Formula & Case & Method & Remark & Quadrupole coupling C_Q of ⁷¹Ga [MHz] & Field-gradient asymmetry η \\
\hline
melt-quenched amorphous InGaZnO$_4$ (quench rate 3 K/ps) & Ga atom (neighbours O at 1.82, 1.83 and 1.89 Å; H at 1.63 Å; nearest metal Ga at 3.11 Å; 1.63 Å from the defect) at an O vacancy holding one H (charge +1; as H on metal; the missing O was bonded to 1 Ga and 3 Zn; nearest metals Ga at 1.8 Å, Zn at 1.9 Å, Zn at 2.9 Å, Zn at 3.1 Å and Ga at 3.3 Å) & LAK on r2SCAN geometries & such values missed their lab check; a learned potential made the glass; includes a lasting rearrangement of the glass & 14.0 & 0.77 \\